Simulation summary

- Rb2AgRhH6 [P-3m1], -1.5% biaxial strain in the (0001) plane: PET-MAD-S 1.6 (machine-learned potential) strain energy 1.199 meV atom⁻¹, mean in-plane stress σ∥ (positive = tensile) -0.804 GPa